compound & symmetry & functional & result \\
\hline
intermetallic Hf$_{6}$NiIr$_{5}$ & Immm & r²SCAN & (ρλ)_max (worst transport axis) 21.6 ×10⁻¹⁶ Ω m² \\
C$_{35}$H$_{24}$Cu$_{2}$N$_{2}$O$_{14}$ & P$\bar{1}$ & r2SCAN+rVV10 & mean Bader basin volume V$_{Bader}$ of N 12.6 Å^3; mean Bader basin volume V$_{Bader}$ of H 6.8 Å^3; mean Bader basin volume V$_{Bader}$ of Cu 9.0 Å^3; mean Bader basin volume V$_{Bader}$ of C 10.1 Å^3; mean Bader basin volume V$_{Bader}$ of O 17.2 Å^3 \\
Mg2ZrZn4 & Immm & r²SCAN & real part of the relative permittivity at 633 nm -5.3; Im(ε) at 633 nm 21 \\
CsCo$_{4}$Cl$_{8}$ (cesium cobalt chloride) & P3 & r2SCAN+U+rVV10 & energy above hull (E$_{hull}$) 137 meV per atom; calculated density 3.33 g/cm³ \\
CsCuUS4 & P21/m & r2SCAN+rVV10 & D(E$_{F}$) with spin-orbit interaction 0.27 per eV per atom \\
C$_{11}$H$_{16}$N$_{2}$O$_{4}$S & P2$_{1}$ & r2SCAN+rVV10 & energy above hull (E$_{hull}$) 215 meV per atom; cohesive energy 4.58 eV/atom; calculated density 1.43 g/cm³ \\
intermetallic La$_{4}$NiAg$_{3}$ & Pmm2 & r²SCAN & enthalpy of formation -0.2 eV/atom \\
K$_{2}$AgCdBr$_{6}$ (potassium silver cadmium bromide) & P2$_{1}$/c & r2SCAN+rVV10 & number of 3p electrons per potassium atom in filled states 6.0; barycentre of the filled part of the K 3p band referenced to the valence band edge E$_{v}$ -12.20 eV; number of 4d electrons per silver atom in filled states 9.6; barycentre of the filled part of the Ag 4d band referenced to the valence band edge E$_{v}$ -3.24 eV; number of 4d electrons per cadmium atom in filled states 10; barycentre of the filled part of the Cd 4d band referenced to the valence band edge E$_{v}$ -7.62 eV \\
InBa$_{2}$TeS$_{5}$ & Cmc2$_{1}$ & r2SCAN+rVV10 & electric field gradient V$_{zz}$ at In -3.19 ×10²¹ V/m²; indium electric field gradient (EFG) asymmetry parameter 0.16; size of the In NMR quadrupolar coupling C$_{Q}$ 59.6 MHz; highest-frequency In NQR line 9.91 MHz; electric field gradient V$_{zz}$ at Te -61.2 ×10²¹ V/m²; tellurium electric field gradient (EFG) asymmetry parameter 0.25 \\
Li$_{2}$FeI$_{4}$ (lithium iron iodide) & P$\bar{4}$2m & r2SCAN+U+rVV10 & enthalpy of formation -0.9 eV/atom \\
C$_{3}$H$_{7}$ClFN & P2$_{1}$/c & HSE & computed E$_{g}$ 7.0 eV \\
intermetallic YSnBi & Cmcm & r2SCAN+rVV10 & (ρλ)_max (worst transport axis) 49.7 ×10⁻¹⁶ Ω m² \\
PaGeO$_{4}$Cl & C2/m & r²SCAN & ⟨q$_{Bader}$⟩(Pa) 3.05 e; ⟨q$_{Bader}$⟩(Ge) 2.53 e; ⟨q$_{Bader}$⟩(O) -1.23 e; ⟨q$_{Bader}$⟩(Cl) -0.64 e \\
Sr4SnSe5 & I4 & r2SCAN+rVV10 & mean Bader basin volume V$_{Bader}$ of Sr 19.5 Å^3; mean Bader basin volume V$_{Bader}$ of Sn 25.7 Å^3; mean Bader basin volume V$_{Bader}$ of Se 39.3 Å^3 \\
LaHfNbIr2 & I-4m2 & r²SCAN & unscreened Drude plasma energy 3.93 eV; smallest eigenvalue of the unscreened plasma frequency tensor 2.72 eV; energy of the lowest plasmon mode 13.07 eV; fraction of incident sunlight absorbed by an opaque specimen 46 %; T$_{vis}$ of a 10 nm film 23 %; hyperbolic bandwidth 0.00 eV \\
intermetallic La$_{2}$Mg$_{3}$Pd$_{2}$Al & Cm & r²SCAN & (ρλ)_max (worst transport axis) 37.8 ×10⁻¹⁶ Ω m² \\